Computed values

Within r²SCAN, Sr2Zn3Ge (Fmmm) is found to have an energy of formation of -0.4 eV per atom.
Within r²SCAN, Y2NbIr4Ge3 (P-4m2, no. 115) is found to have an energy of formation of -0.8 eV per atom.